First-principles data

According to B3LYP-D4/C-PCM with 12 explicit outer waters, the neutral complex [BiCl2(OH)(H2O)2] in water (square pyramidal, singlet) has a mean bond length from Bi to Cl of 2.681 Å, a mean bond length from Bi to hydroxide of 2.142 Å, a mean bond length from Bi to water of 2.511 Å, a number of hydrogen bonds donated to the outer waters of 5 and a number of hydrogen bonds accepted from the outer waters of 4. At the B3LYP-D4/C-PCM with 12 explicit outer waters level, the [BiCl(OH)(H2O)4]⁺ cation in water (pentagonal pyramidal, singlet) shows a mean bond length from Bi to Cl of 2.847 Å, a mean bond length from Bi to hydroxide of 2.119 Å, a mean bond length from Bi to water of 2.543 Å, a number of hydrogen bonds donated to the outer waters of 8 and a number of hydrogen bonds accepted from the outer waters of 7.